| compound | symmetry | system | theory | remark | result | measured |
|---|---|---|---|---|---|---|
| TaW6Mo | P4/mmm, tetragonal | Hf_{Ta} center, site fraction 1/4 | r²SCAN | - | ΔE_sub 0.44 eV | - |
| PdNiCuIn2 | P3m1, trigonal | (11-20) slab, 6.4 Å thick | HSE06 | - | theoretical band gap E_g 0.00 eV | - |
| Fe2Pt | - | (001) film, about 11 Å thick, with Cu for the outermost Fe | HSE06 | doubtful | density of states within about 0.2 eV of the Fermi energy 0.271 states/eV per atom; spin polarization near the Fermi level -18.25 % | - |
| ordered InP0.5Sb0.5 | P1, triclinic | Bi_{Sb} center (site 2 of 2), site fraction 1/9 | r²SCAN50 | - | theoretical maximum bandgap in the neighbourhood of the Fermi energy 2.645 eV; theoretical ε(lowest unoccupied) − ε(highest occupied) 2.645 eV | - |
| Ga3NPSb | Cm | - | MACE-MPA-0 (machine-learned potential) | - | mean atomic volume 19.7 A^3/atom | - |
| CaZn2Ga3 | P6/mmm, hexagonal | Au_{Zn} center, site fraction 1/12 | HSE06 | - | ΔE_sub -0.71 eV | - |
| RhSn2 | I4/mcm, tetragonal | (101) slab, 6.4 Å thick | r²SCAN | - | E_vac − E_F 4.38 eV | - |
| MoPt2Si3 | Pmc2_1, orthorhombic | Sn_{Si} center (next to 1 Mo, 5 Pt and 2 Si), site fraction 1/12 | rev-vdW-DF2 | doubtful: it includes the strain energy of another functional's geometry | ΔE_sub 1.39 eV | - |
| ZrP | R3m | neutral Zr interstitial, 28-atom cell, P-rich | PET-OMAD-S (machine-learned potential) | - | ΔE_f 6.49 eV | - |
| TiMo3 | Immm, orthorhombic | (010) slab, 4.4 Å thick | PBEsol | - | surface energy γ 2.87 J/m² | - |
| Ni2AgSn4 | R-3m, rhombohedral | Pt_{Ni} center, site fraction 1/8 | r²SCAN | - | ΔE_sub -0.79 eV | - |
| Ca2Cu4AlGe3 | C222, orthorhombic | Fe_{Cu} center (site 2 of 3), site fraction 1/12 | r²SCAN+rVV10 | - | density of states within about 0.4 eV of the Fermi energy 0.383 states/eV per atom; spin polarization near the Fermi level -2.61 %; maximum atom-resolved spin moment 2.734 Bohr magnetons | - |
| NiCuZnAl | P4mm, tetragonal | V_{Cu}^{0} center, 32-atom supercell | r²SCAN | - | average nearest-neighbor outward relaxation at the defect site -0.024 Å; largest displacement of a host atom 0.084 Å | - |
| V5Mo | C2/m | (110) surface, 11.0 Å film | optB86b-vdW | - | density of states within about 0.2 eV of the Fermi energy 1.535 states/eV per atom | - |
| K2NiF4-type Ca2SiO4 | - | - | LDA | doubtful: it includes the strain energy of another functional's geometry | enthalpy of formation -3.31 eV/atom | Ca2SiO4 (orthorhombic): formation enthalpy = -2318 kJ/mol, or -3.432 eV/atom |
| HfZr2TiN4 | I-4m2 | neutral N vacancy (next to 1 Hf, 2 Ti and 3 Zr), 32-atom cell, from the pure elements | r²SCAN | - | ΔE_f 3.36 eV | - |
| Mg2CdZnSe4 | Cm, monoclinic | (010) slab, 4.2 Å thick | HISS | - | theoretical direct gap E_g,dir 4.006 eV | - |
| Ag2WSe4 | I-42m, tetragonal | - | HISS | - | electron effective mass 0.58 mₑ | - |
| In2Al5As5Sb2 | Cm, monoclinic | Pb_{In} center (site 2 of 2), site fraction 1/6 | WC | - | theoretical ε(lowest unoccupied) − ε(highest occupied) 0.000 eV | - |
| Cs2AgCuO4 | Amm2, orthorhombic | (010) slab, 5.2 Å thick | PBEsol+DMFT | - | largest screened d-shell local moment in the paramagnetic phase 0.000 Bohr magnetons; largest instantaneous d-electron local moment 0.827 Bohr magnetons | - |
| TaW2S5Se | Cm | - | rSCAN | doubtful: it includes the strain energy of another functional's geometry | enthalpy of formation -0.98 eV/atom | - |
| Y2IrPdC | P4/mmm, tetragonal | - | mBEEF | - | density of states within about 0.4 eV of the Fermi energy 0.392 states/eV per atom | - |
| AgNCO | P2_1/m, monoclinic | 2D form, number of layers: 2 | rVV10 | - | hole conductivity effective mass (directional harmonic mean) 1.286 mₑ | - |
| NiAu5 | - | thin (100)-oriented layer, thickness ≈ 13 Å, indexed as {100} in the underlying tetragonal cell, Ag substituted for the outermost Au | rev-vdW-DF2 | - | E_vac − E_F 4.67 eV | - |